Computed values

Calculations on Hf3VCN3 (Amm2, No. 38) (+4.5% shear deformation between [010] and [001]) with LDA (remark: doubtful) yield a strain energy of 10.39 meV/atom and a tangential stress of 6.923 GPa.

With GGA-PBE, we obtain for InGa3P2Sb2 (R3m) (on the lattice of InGa3As2Sb2) a mean nearest-neighbor separation of 2.585 Å and an average P-site bond length (4 nearest neighbors) of 2.593 Å.

Calculations on Ga2AlP3 (Cm) (Cm order with 44% unlike pairs) with LDA yield a ρ of 3.634 g cm⁻³, a mean nearest-neighbor separation of 2.339 Å, an a of 12.68 Å, a lattice parameter b of 3.824 Å, a lattice parameter c of 10.81 Å and an angle between the a and c axes of the conventional cell of 115.2 °.

Calculations on AuCoIn (P63/mmc) with GGA-PBEsol yield a density of electronic states g(E) within roughly 0.2 eV on either side of the Fermi level of 0.961 states/eV per atom, a spin polarisation near the Fermi level of -45.54 % and a largest atomic spin magnetic moment of 0.727 μ_B.

Calculations on rutile SnO2 with GGA-PBE yield a computed bandgap of 0.60 eV. In experiments on it, the band gap is 3.6 eV (tetragonal).

Calculations on Sn2CGe (P3m1) with GGA-PBE yield an enthalpy of formation of 0.65 eV per atom.

Calculations on Ba2ZrTiO6 (P4/mmm) (+1% biaxial strain in the (110) plane) with GGA-PBEsol yield a V/N of 13.8 Å^3/atom.

With GGA-PBE, we obtain for GeSi7 (P-43m) a computed Eg^dir of 0.393 eV.

With GGA-PBE, we obtain for PdO2 (Fm-3m, No. 225) (remark: doubtful) an enthalpy of formation of -0.07 eV per atom.

Calculations on rutile HfO2 (P42/mnm, No. 136) (initial structure: Imma) with GLLB-SC yield a computed bandgap of 6.99 eV. In experiments on HfO2 (phase not stated), the band gap is 5.68 eV.

With GGA-PBEsol, we obtain for Pb2HfSnO6 (P4/mmm, No. 123) (P = 5 GPa) a computed bandgap of 2.33 eV.

With rigid-ion Morse (force field), we obtain for CaZrO3 (P3m1) (+2% biaxial strain in the (0001) plane, other dimensions held) (remark: without LO-TO splitting) a maximum zone-center phonon frequency (no LO-TO splitting) of 680 cm-1.

With PBE+D3(BJ), we obtain for C5Si7 (P3m1, No. 156) a density of electronic states g(E) within roughly 0.4 eV on either side of the Fermi level of 0.179 states/eV per atom.

Calculations on HfNb4C2N3 (R3m, No. 160) with PET-OMat-S (machine-learned potential) yield a Voigt–Reuss–Hill shear modulus of 128.8 GPa, a VRH Young's modulus of 333.2 GPa, a C11 of 431.0 GPa, a C12 of 159.6 GPa, a C13 of 212.6 GPa and a C33 of 387.4 GPa.

With GGA-PBEsol, we obtain for SrNi2Ag3 (P6/mmm, No. 191) (remark: without LO-TO splitting) a maximum zone-center phonon frequency (no LO-TO splitting) of 242 cm-1.

With Stillinger-Weber (force field), we obtain for a nanosheet of WSeTe (biaxial strain ε∥ = +1.5%) a frequency of the lowest Γ-point optical mode (negative values denote imaginary frequencies) of 130.3 cm-1.

Calculations on Ga3Al2As3Sb2 (I-4m2, No. 119) with GGA-PBEsol yield a V/N of 25.6 Å^3/atom.

With PBEsol0, we obtain for anatase TiO2 (I41/amd) (started as C2/c) a computed bandgap of 4.32 eV. Experimentally, it has a band gap of 3.2 eV (anatase).

With GGA-PBEsol, we obtain for In2GaSb2Bi (Imm2, No. 44) (-1.5% uniaxial deformation along [001]) a V/N of 33.5 Å^3/atom.

Calculations on Pa (I4/mmm, No. 139) with PET-OMat-S (machine-learned potential) yield a K0 of 85 GPa. Measurements on it find a bulk modulus of 118 GPa (Pa-I, body-centered tetragonal, 298 K, isothermal, Birch-Murnaghan fit, high-pressure X-ray diffraction).

Calculations on Li2CoGeO4 (P2/m, No. 10) (-1% uniaxial deformation along [010]) with GGA-PBEsol yield a maximum first-shell Ge–neighbour separation r_max of 1.952 Å and an avg. transverse strain εT of 0.243 %.

Calculations on NbReS2Se2 (R3m, No. 160) with optB88-vdW yield an enthalpy of formation of -0.71 eV per atom.

Calculations on InAlN2 (P3m1, No. 156) (+1.5% uniaxial deformation along [1-100]) with GGA-PBEsol (remark: doubtful) yield an ε(0) of 11.1.

Calculations on CdHgSSe (R3m, No. 160) ((0001) plane strained biaxially by -3%) with GGA-PBEsol (remark: without LO-TO splitting) yield a maximum zone-center phonon frequency (no LO-TO splitting) of 268 cm-1.

With r²SCAN, we obtain for Sr2ZrFeO6 (Fm-3m, No. 225) (+1.6% uniaxial deformation along [110]) a net spin moment of 0.20 μB per atom.

With PET-OMat-S (machine-learned potential), we obtain for ScCo6InN2 (P4/mmm) (-1% biaxial strain in the (001) plane) a V/N of 11.2 Å^3/atom.

Calculations on Ge3Sb4 (P63/m, No. 176) with GGA-PBEsol yield a V/N of 32.6 Å^3/atom.

Calculations on TlAlCO (P63mc, No. 186) with GGA-PBEsol (remark: without LO-TO splitting) yield a maximum zone-center phonon frequency (no LO-TO splitting) of 708 cm-1.

Calculations on ScAlN2 (P-4m2, No. 115) with GGA-PBEsol yield a frequency of the lowest Γ-point optical mode (negative values denote imaginary frequencies) of 268.6 cm-1, an average ε∞ of 5.971, a mean long-wavelength refractive index of 2.444 and a ne − no of 0.037.

With PET-OMAD-S (machine-learned potential), we obtain for Zn2AgBiO4 (Pmc21, No. 26) a V/N of 13.4 Å^3/atom.

Calculations on Tl6TaNbO8 (Amm2, No. 38) with MACE-MPA-0 (machine-learned potential) yield a V/N of 22.6 Å^3/atom.

With GW (G0W0@PBE), we obtain for rock-salt PbTe (Fm-3m, No. 225) a computed Eg^dir of 1.084 eV. Experiment gives it a smallest direct gap of 0.32 eV (rocksalt, 300 K).